Simulation summary

TlBaSBr (space group R3m) | r2SCAN | r2SCAN gap without SOC 3.08 eV
RhNaRb₂Cl₆ (space group P3̄m1, No. 164) | r2SCAN | r2SCAN gap without SOC 2.05 eV
Al₂Mg₂Se₄S (space group P3̄m1, No. 164) | r2SCAN | r2SCAN gap without SOC 2.09 eV
C₂₄H₃₆N₂O₄S₂ (space group P1̄, No. 2) | r2SCAN | r2SCAN gap without SOC 3.87 eV
NaGa2VO6 (space group C2/c) | r2SCAN | r2SCAN gap without SOC 3.14 eV
YTlS₂ (space group R3̄m, No. 166) | r2SCAN | r2SCAN gap without SOC 1.78 eV
Li2SrThSe4 (space group P2/m) | r2SCAN | r2SCAN gap without SOC 2.05 eV
NbAuRb₂S₄ (space group Fddd, No. 70) | r2SCAN | r2SCAN gap without SOC 1.76 eV
Cs3NbH8 (space group Cm) | r2SCAN | r2SCAN gap without SOC 2.80 eV
YbTaF7 (space group P21/m) | r2SCAN | r2SCAN gap without SOC 0.35 eV
C₁₁H₁₁NO₃ (space group P1̄, No. 2) | r2SCAN | r2SCAN gap without SOC 2.57 eV
KThF5 (space group C2/c) | r2SCAN | r2SCAN gap without SOC 7.38 eV
ScAsO₄ (space group Cmcm, No. 63) | r2SCAN | r2SCAN gap without SOC 3.62 eV
AlKP₄O₁₂ (space group C2/m, No. 12) | r2SCAN | r2SCAN gap without SOC 6.16 eV
K2(SH)(SeH) (space group Pm) | r2SCAN | r2SCAN gap without SOC 3.54 eV
ZrS₃ (space group Cmcm, No. 63) | r2SCAN | r2SCAN gap without SOC 1.28 eV; vs lab value: ZrS3 (ZrSe3 type, P21/m): optical gap 2.08 eV (single crystal, indirect exciton gap, E perpendicular to b, optical absorption)
CsRbAu2O2 (space group Amm2) | r2SCAN | r2SCAN gap without SOC 1.69 eV
Cr₂SrTl₂O₈ (space group R3̄m, No. 166) | r2SCAN | r2SCAN gap without SOC 2.72 eV
Ti₆Bi₇YO₂₄ (space group P1, No. 1) | r2SCAN | r2SCAN gap without SOC 2.63 eV
LaAgSnSe3 (space group Cmcm) | r2SCAN | r2SCAN gap without SOC 1.37 eV
C₁₆H₁₂N₂S₂ (space group P2₁/m, No. 11) | r2SCAN | r2SCAN gap without SOC 1.86 eV
TlTaOBr2Cl2 (space group C2) | r2SCAN | r2SCAN gap without SOC 1.83 eV
C₉H₈ClNO₃ (space group P1̄, No. 2) | r2SCAN | r2SCAN gap without SOC 3.24 eV
ThH₂P₂O₆ (space group P3̄m1, No. 164) | r2SCAN | r2SCAN gap without SOC 5.74 eV